## SmLi₃Sb₂ (P3̄m1), samarium-site ytterbium, optimal growth conditions for forming the defect
r2SCAN with HSE06 band edges results
remark: further charges may be stable; Its formation energy is below zero at every Fermi level, so either the crystal takes up this defect in bulk, or a competing phase that would limit it isn't listed
ΔH_f (E_F = E_VBM + E_g/2): -0.19 eV

## HT-clinoenstatite magnesium metasilicate, missing oxygen atom, 8f site at (0.12, 0.25, 0.16), most favorable growth conditions for the defect
r2SCAN with HSE06 band edges results
remark: further charges may be stable
ΔH_f (E_F = E_VBM + E_g/2): 1.27 eV